First-principles data

r2SCAN run on ordered Sn0.125Ge0.25Si0.625 in Pmm2, #25, As_Ge center (site 2 of 2), site fraction 1/8 finished: a-axis length = 3.976 Å, b-axis length = 3.992 Å, unit cell dimension c = 11.26 Å, ⟨d_NN⟩ (dopant site, 4-fold coordination) = 2.455 Å, relative change in volume per atom = -0.207 %
PBEsol run on Bi2O2Te in I4/mmm, S substituting for Te, 1 in 5 finished: a-axis length = 3.941 Å, unit cell dimension c = 12.62 Å, ⟨d_NN⟩ (dopant site, 22-fold coordination) = 3.698 Å, relative change in volume per atom = -1.352 %
r2SCAN run on LuCuO2 in R-3m finished: a-axis length = 3.427 Å, unit cell dimension c = 17.07 Å
r2SCAN run on famatinite-type Cu3SbSe4, Na_Sb center, site fraction 1/4 finished: a-axis length = 5.641 Å, unit cell dimension c = 11.37 Å, ⟨d_NN⟩ (dopant site, 4-fold coordination) = 2.744 Å, relative change in volume per atom = -0.156 %
r2SCAN run on Li4Pt3Si in R32, #155, As_Si center, site fraction 1/4 finished: a-axis length = 6.949 Å, unit cell dimension c = 16.37 Å, ⟨d_NN⟩ (dopant site, 10-fold coordination) = 2.607 Å, relative change in volume per atom = 1.073 %
r2SCAN run on AsCdHK2 in P21/m, #11, In_Cd center, site fraction 1/8 finished: a-axis length = 7.297 Å, b-axis length = 4.618 Å, unit cell dimension c = 8.027 Å, average distance from the dopant atom to the nearest neighboring atom = 2.009 Å, relative change in volume per atom = 1.105 %
r2SCAN run on C4OTi5 in R-3m, #166, P_C center (site 1 of 2), site fraction 1/16 finished: a-axis length = 3.085 Å, unit cell dimension c = 37.75 Å, ⟨d_NN⟩ (dopant site, 6-fold coordination) = 2.327 Å, relative change in volume per atom = 2.607 %
r2SCAN run on Co3CuAl4 in P4/mmm, Ga substituting for Al (13-fold site), 1 in 16 finished: a-axis length = 2.822 Å, unit cell dimension c = 11.71 Å, ⟨d_NN⟩ (dopant site, 13-fold coordination) = 2.631 Å, relative change in volume per atom = 0.107 %
HSE06 run on beta-Al2TiO5 in Cmcm, Cr substituting for Al, 8.33% Cr finished: a-axis length = 3.607 Å, b-axis length = 9.351 Å, unit cell dimension c = 9.650 Å, ⟨d_NN⟩ (dopant site, 6-fold coordination) = 1.968 Å, relative change in volume per atom = 0.702 %
HSE06 run on Ba3WO6 (tribarium tungstate) in C2/m, #12 finished: a-axis length = 10.52 Å, b-axis length = 6.113 Å, unit cell dimension c = 6.286 Å, density ρ = 6.814 g/cm^3, mean distance to the closest neighbouring atom = 2.142 Å, interaxial angle β in the conventional cell = 123.5 degrees
r2SCAN run on CuAu-type copper indium disulfide, Pt_Cu center, site fraction 1/8 finished: a-axis length = 3.915 Å, unit cell dimension c = 5.551 Å, ⟨d_NN⟩ (dopant site, 4-fold coordination) = 2.549 Å, relative change in volume per atom = 0.212 %
r2SCAN+D3(BJ) run on MoNbS8W2 in Pmm2, #25 finished: a-axis length = 3.213 Å, b-axis length = 12.20 Å, unit cell dimension c = 5.567 Å